Calculated properties

[rev-vdW-DF2] the reaction Ru(acac)2* + O* → Ru(CH3C(O)CHC(CH2)O)(acac)* + OH* on Ru(0001), acac: acetylacetonate (remark: this method missed its lab check): activation barrier from the separately adsorbed reactants = 1.21 eV
[r2SCAN+rVV10//rev-vdW-DF2] N(CH3)2* + NH3* → HN(CH3)2* + NH2* on Mo(321) (remark: the same calculation in rev-vdW-DF2 missed its lab check): activation barrier from the separately adsorbed reactants = 0.83 eV
[RPBE//rev-vdW-DF2] CH2CH(CH2)O + O → CH2CH(CH)O + OH reaction with all species adsorbed on Ir(211): activation barrier from the separately adsorbed reactants = 1.95 eV
[RPBE//rev-vdW-DF2] the reaction RhF6* + BH2* → RhF5* + BH2F* on Rh(111) (remark: further bonds break past the saddle): activation barrier from the separately adsorbed reactants = 0.45 eV
[optB88-vdW//rev-vdW-DF2] reaction of Sc(CH3CH(CH2)CH3)I2* with H* to form ScI2* and CH3CH(CH3)CH3* on Al/Sc-terminated Al3Sc(111) (remark: the same calculation in rev-vdW-DF2 missed its lab check; the saddle is only one stage's, and another may be higher; DFT didn't follow the whole path): activation barrier from the separately adsorbed reactants = 0.83 eV